According to DFT-LDA, rhombohedral Sn₃NO₄F₃ [R3] (remark: doubtful) has a hole mass (harmonic mean over directions) of 3.890 m_e.

At the DFT (PBEsol) level, tetragonal MgGeP₂ [I-42d] shows a volume of 21.9 Å³ per atom.

At the PET-OMAD-S (machine-learned potential) level, hexagonal Y₂C [P6₃/mmc] shows an energy relative to the R-3m structure of 16.01 meV/atom.

According to DFT (PBEsol), trigonal Zn₅BeS₃Te₃ [P3m1] has a lowest optical phonon at the zone centre (negative if imaginary) of 29.32 cm⁻¹, a mean lattice thermal conductivity at 300 K of 8.749 W/(m K), a lattice thermal conductivity across the c axis at 300 K of 10.37 W/(m K) and a mean lattice thermal conductivity at 300 K with a single isotope of each element of 9.092 W/(m K).

At the DFT (PBEsol) level, trigonal Al₂In₄PAs₅ [P3m1] shows a computed smallest direct gap of 0.313 eV.

According to DFT (PBEsol), Ir4Sb3AsSe4 [R3] has a mean electronic relative permittivity of 18.23 and a long-wavelength refractive index (mean over directions) of 4.269.

At the r2SCAN meta-GGA level, wurtzite-kesterite ZnCu₂SiS₄ (-1.5% isotropic strain within the (001) plane) (remark: without LO-TO splitting) shows a highest zone-center phonon of 525 cm⁻¹.

According to PET-OMat-S (machine-learned potential), orthorhombic Al₂InNP₂ [Imm2] has a shear modulus (Hill average) of 49.28 GPa, a Young's modulus (Hill average) of 125.3 GPa, a Poisson's ratio (Hill average) of 0.271, a Vickers hardness (empirical estimate) of 7.441 GPa, a longitudinal speed of sound in a polycrystal of 6.576 km/s and a transverse speed of sound in a polycrystal of 3.686 km/s.

According to SG4, PdAg7 [Fm-3m] has a formation energy of -0.03 eV per atom.

At the HSE06 hybrid DFT level, MgZnGeSeS3 [P1] (remark: doubtful: it includes the strain energy of another functional's geometry) shows an energy of mixing from MgZnGeS4 and MgZnGeSe4 in the I-4 structure of 3.092 meV/atom.

According to DFT (PBEsol), SrAg2GaGe [Imm2] has a volume of 21.1 Å³ per atom.

According to HISS, rhombohedral ZnCd₂BeSe₄ [R3m] (lattice fixed to that of BeCd₂ZnS₄) has a computed smallest direct gap of 2.624 eV.

At the DFT (PBEsol) level, rhombohedral Sc₃AlO₆ [R3] (remark: doubtful) shows an electron effective mass of 2.34 electron masses.

At the DFT (PBEsol) level, monoclinic SnRb₂F₂Cl₄ [C2/m] shows a volume of 26.6 Å³ per atom.

According to vdW-DF-cx, tetragonal RhCaSi [P4/nmm] has a volume of 19.2 Å³ per atom.

At the DFT (PBEsol) level, L12 Cu₃Pd (pressure: 3 GPa) shows a density of states within about 0.2 eV of the Fermi level of 0.383 states/eV per atom and a mean Fermi velocity of 6.931 10⁵ m/s.

According to GFN1-xTB (tight binding), rhombohedral ordered Ga₀.₄Al₀.₆As [R3m] has a shear modulus (Hill average) of 29.01 GPa, a Young's modulus (Hill average) of 75.36 GPa, an elastic constant C11 of 107.8 GPa, an elastic constant C12 of 43.55 GPa, an elastic constant C13 of 36.78 GPa and an elastic constant C33 of 112.5 GPa.

At the r2SCAN meta-GGA level, Ba3Pt2AuAs3 [R32] shows a density of 8.484 g/cm³, a mean distance to the nearest neighbour of 2.819 Å, a lattice constant a of 7.605 Å, a lattice constant c of 14.35 Å, a mean distance from Au to its 3 nearest neighbours of 2.611 Å and a mean distance from Pt to its 3 nearest neighbours of 2.498 Å.

At the r2SCAN+D3(BJ) level, BeTe [F-43m] shows a computed band gap of 2.33 eV. In experiments on it, the band gap is 2.8 eV (indirect).

At the r2SCAN meta-GGA level, cubic ordered Mg₀.₂₅Cd₀.₇₅O [P-43m] shows a density of 5.870 g/cm³, a mean distance to the nearest neighbour of 2.061 Å, a lattice constant a of 4.938 Å and a mean distance from the O site to its 4 nearest neighbours of 2.142 Å.

At the PET-OMat-S (machine-learned potential) level, trigonal Sc₂C [P-3m1] (+1% isotropic strain within the (0001) plane) shows a volume of 18.4 Å³ per atom.

According to r2SCAN meta-GGA, In2AlBSb4 [Amm2] has a formation energy of 0.06 eV per atom.

According to HSEsol, tetragonal ordered GaP₀.₆Sb₀.₄ [I-4m2] has a computed smallest direct gap of 1.139 eV.

According to r2SCAN meta-GGA, orthorhombic Al₂IrRu₂Ti [Cmmm] has a volume of 13.7 Å³ per atom.